Calculated properties

According to hybrid DFT (HSE06), CuAuSn8 in C222 has a formation enthalpy of 0.05 eV/atom. At the DFT (r2SCAN) level, ZnCd3P8 in P1 shows a formation enthalpy of -0.22 eV/atom. At the DFT-PBEsol level, Ba2ScSbO6 in Fm-3m shows a formation enthalpy of -2.78 eV/atom. At the SevenNet-l3i5 (machine-learned potential) level, dititanium oxide in P4_2/mnm shows a formation enthalpy of -1.78 eV/atom.